Simulation summary

rev-vdW-DF2 run on Zr₃Po₃I₂Cl₁₂ (P2) finished: mean atomic volume = 31.9 Å³/atom
r2SCAN, for the best-conducting or the mean polarisation run on CdMgLi₂ (Fm3̄m) finished: lowest plasmon energy ħω_p (highest-conductivity or averaged polarization) = 8.81 eV